Computed values

formula & case & functional & remark & principal ²⁰⁵Tl hyperfine value (smallest in size) [MHz] & principal ²⁰⁵Tl hyperfine value (middle in size) [MHz] & principal ²⁰⁵Tl hyperfine value (largest in size) [MHz] \\
\hline
Si-I & Tl at a substitutional site, charge 0, spin 1/2, about C3v symmetry, nucleus: Tl with 4 Si at 2.52 to 2.64 Å, part of the defect, 2.64 Å from the atom with the most spin & HSE06 & probably depends on the cell's size; the isotropic part lacks core polarization & -568 & -1800 & -1800 \\